Simulation summary

DFT-r2SCAN gives KNa₂AsO₄ (space group I4̄2m) a κ_ph,a (300 K, r2SCAN BTE) of 2.74 W/m-K, a κ_lat,b (300 K, BTE, r2SCAN) of 2.74 W/m-K, a r2SCAN BTE lattice thermal conductivity along c at 300 K of 1.60 W/m-K, a phonon mean free path at 50% cumulative lattice thermal conductivity at 300 K (BTE, r2SCAN) of 11.6 nm, a mean κ_lat at 300 K with no phonon–isotope scattering (r2SCAN phonon BTE) of 2.36 W/m-K and a relative weight of four-phonon processes in the scattering of heat-conducting phonons at 300 K (r2SCAN Boltzmann transport) of 24.0 %.
DFT-r2SCAN predicts that Sr₂GeO₄ (space group I4/mmm) has a κ_ph,a (300 K, r2SCAN BTE) of 10.28 W/m-K, a κ_lat,b (300 K, BTE, r2SCAN) of 10.28 W/m-K, a r2SCAN BTE lattice thermal conductivity along c at 300 K of 8.40 W/m-K, a phonon mean free path at 50% cumulative lattice thermal conductivity at 300 K (BTE, r2SCAN) of 46.1 nm, a mean κ_lat at 300 K with no phonon–isotope scattering (r2SCAN phonon BTE) of 9.71 W/m-K and a relative weight of four-phonon processes in the scattering of heat-conducting phonons at 300 K (r2SCAN Boltzmann transport) of 4.9 %.